* CrTaTe4 (space group P2/m), spins ferromagnetic: r²SCAN+rVV10 density of states within about 0.4 eV of the Fermi level 0.322 states/eV per atom, spin polarisation near the Fermi level -0.90 %, largest spin moment on one atom 3.014 μB
* Sc₃BN₄ (space group Pm): LAK electron effective mass 0.93 electron masses
* VSn3S7Se (space group P3m1): rev-vdW-DF2 density of states within about 0.4 eV of the Fermi level 0.305 states/eV per atom, spin polarisation near the Fermi level 68.66 %, largest spin moment on one atom 1.235 μB
* FePt₂Ni (space group P4/mmm): MS2 magnetic moment 1.2 μB per atom